First-principles data

formula, system, method, remark, shortest bond length Rh-Rh [Å], longest bond length Rh-Rh [Å], bond length Rh-O (to the adsorbate) [Å]
bare Rh(111), "surface Rh atom (bonded to 9 Rh, and to O of the adsorbate; 0.1 Å above the adsorbate-free surface's top heavy atom) beside intact adsorbed WOCl4, coverage 1.01 per nm²", r2SCAN+rVV10, "partly dissociated, with a bond stretched by over 18%; at best metastable, as a reacted form is lower", 2.61, 2.76, 2.13